Computed values

1. CaTaPd6 (space group P4/mmm): DFT (r2SCAN) lattice constant a 4.007 Å, lattice constant c 8.052 Å, density 11.04 g/cm³, mean distance to the nearest neighbour 2.758 Å, mean distance from Pd to its 12 nearest neighbours 2.839 Å
2. VFeCoGa (space group F-43m): DFT (r2SCAN) (remark: doubtful) density of states within about 0.4 eV of the Fermi level 0.685 states/eV per atom, spin polarisation near the Fermi level 34.10 %, largest spin moment on one atom 1.153 μB
3. Ca2VN3 (space group Cmc2_1), Mo-for-vanadium substitution (Mo_V), site fraction 1/6: MACE-MPA-0 (machine-learned potential) substitution energy 1.31 eV
4. strontium disilicide (SrSi2) (space group R-3m), neutral Sr vacancy (V_Sr), Si-rich limit, 24-atom supercell: DFT-PBEsol defect formation energy 1.66 eV
5. Ta3W2N5 (space group Amm2), neutral Ta vacancy (V_Ta) (site 3 of 3), 50-atom host supercell, chemical potentials taken from the elemental phases: SOGGA (remark: doubtful: it includes the strain energy of another functional's geometry) defect formation energy 1.55 eV
6. W2Ru3Ir3 (space group P-6m2), Ta-for-W substitution (Ta_W) (site 1 of 2), site fraction 1/6: hybrid DFT (HSE06) density of states within about 0.4 eV of the Fermi level 0.348 states/eV per atom
7. Ba4CaZn(110) surface (space group P4/mmm), slab thickness = 8.7 Å: DFT-PBEsol density of states within about 0.2 eV of the Fermi level 1.502 states/eV per atom
8. MoIr2Co (space group I4/mmm): hybrid DFT (HSE06) density of states within about 0.2 eV of the Fermi level 0.357 states/eV per atom, spin polarisation near the Fermi level -4.95 %, largest spin moment on one atom 2.208 μB
9. Pd5Si (space group Cmcm), neutral Pd vacancy (V_Pd) (next to 10 Pd and 3 Si), periodic cell with 36 atoms: mBEEF density of states within about 0.4 eV of the Fermi level 0.668 states/eV per atom
10. Ba2CuTeO6 (space group C2/m), neutral Ba vacancy (V_Ba) (12-fold site), periodic cell with 40 atoms: hybrid DFT (HSE06) calculated gap between filled and empty levels 1.096 eV, net spin moment of the cell 4 μB, largest spin moment on one atom 0.954 μB
11. MgY2Ga2 (space group P4/mbm), (100) surface, 3.7 Å film: DFT-PBEsol work function 3.21 eV
12. RuPt2 (space group I4/mmm), neutral antisite Ru on the Pt sublattice (Ru_Pt), periodic cell with 27 atoms: DFT (r2SCAN) mean outward shift of the defect site's first shell of neighbours -0.035 Å, largest shift of a host atom 0.051 Å